According to MS0, CaAgSiGe₂ in I4mm, No. 107 has an average DOS within approximately ±0.2 eV of the Fermi level of 0.232 states/eV per atom.
At the hybrid DFT (HSE06) level, Ir6SiGe in I-42m (+0.75% uniaxial strain along [001]) shows an average DOS within approximately ±0.2 eV of the Fermi level of 0.430 states/eV per atom, a strain energy of 1.029 meV per atom and a uniaxial stress σ (positive in tension) of 3.129 GPa.